Simulation summary

| compound | space group | functional | mean Bader charge on iron atoms [e] | mean Bader charge on rhodium atoms [e] |
|---|---|---|---|---|
| Fe3Rh5 | Cmmm | DFT-r2SCAN | 0.73 | -0.44 |